Simulation summary

Cd$_2$GeTe$_4$ (I$\bar{4}$), (101) facet | r2SCAN+rVV10 (remark: may be polar) | surface formation energy 0.54 J/m^2
MgNi2O3 (Immm), (103) surface | r²SCAN | surface formation energy 1.12 J/m^2
La$_3$NTe$_3$ (Pnma), (101) facet | r2SCAN+rVV10 | surface formation energy 0.50 J/m^2
CuN$_2$O$_6$ (P4$_1$2$_1$2), (104) facet | r2SCAN+U+rVV10 | surface formation energy 0.17 J/m^2
Sn$_2$Rh (I4/mcm), (100) facet | r²SCAN | surface formation energy 0.90 J/m^2
CoBiS (P2$_1$3), (100) facet, NM calculation | r2SCAN+rVV10 | surface formation energy 1.04 J/m^2
La4Mg6IrSn6 (Im-3m), (321) surface | r²SCAN | surface formation energy 1.02 J/m^2
RbAgZrSeS2 (Cmcm), (130) surface | r2SCAN+rVV10 | surface formation energy 0.44 J/m^2
Hf$_2$(OH)$_2$C (R$\bar{3}$m), (0001) facet | r2SCAN+D4 | surface formation energy 0.16 J/m^2
NiIrGe2 (Pmn21), (101) surface, no spin | r2SCAN+rVV10 | surface formation energy 1.81 J/m^2
SnBa$_2$S$_4$ (P2$_1$/c), (10$\bar{1}$) facet | r2SCAN+rVV10 | surface formation energy 0.47 J/m^2
RbTiO3 (C2/m), (111) surface | r²SCAN | surface formation energy 0.46 J/m^2
orthorhombic LiTb4Ni (Cmc21), (001)-oriented surface, alternative termination | r²SCAN | surface formation energy 0.72 J/m^2
RuIr3O8 (Immm), (001) surface | r²SCAN | surface formation energy 1.65 J/m^2
Cu$_2$O (Cmme), (081) facet | r2SCAN+U+rVV10 | surface formation energy 0.85 J/m^2
ThCaB$_4$C$_2$ (R$\bar{3}$m), (10$\bar{1}$4) facet | r²SCAN | surface formation energy 1.31 J/m^2